Computed values

LDA predicts that a Cd atom occupying a Li lattice site (CdLi) in KLiSe in P4/nmm (1 out of 16) (remark: doubtful) has a M_tot per cell of 0.000 Bohr magnetons and a largest local spin magnetic moment μ_spin of 0.000 Bohr magnetons. PBEsol predicts that a Cl atom occupying an O lattice site (ClO) in NiO in R-3m (1 out of 14) (remark: doubtful) has a M_tot per cell of 0.000 Bohr magnetons and a largest local spin magnetic moment μ_spin of 1.250 Bohr magnetons. LDA predicts that a Ge atom occupying an In lattice site (GeIn) (site 4 of 5) in In5GaP3As3 in P3m1 (1 out of 20) (remark: doubtful) has a M_tot per cell of 0.323 Bohr magnetons and a largest local spin magnetic moment μ_spin of 0.037 Bohr magnetons. PBE gives neutral Ga on the Te site (GaTe) in Ga2S2Te in I41md (30-atom host supercell) a M_tot per cell of 1.002 Bohr magnetons and a largest local spin magnetic moment μ_spin of 0.239 Bohr magnetons.